Computed values

* MoW2NbSe8 [Cm], V_Se^0 (site 7 of 8), 24-atom cell, μ_i = μ_i(pure element): HSE06+D3(BJ) (remark: doubtful: it includes the strain energy of another functional's geometry) defect formation energy 3.1 eV
* PbCaSr2S4 [P2/m], Ca_Sr^0 (site 1 of 2), 32-atom cell, μ_i = μ_i(pure element): DFT (LDA) (remark: doubtful: it includes the strain energy of another functional's geometry) defect formation energy 0.1 eV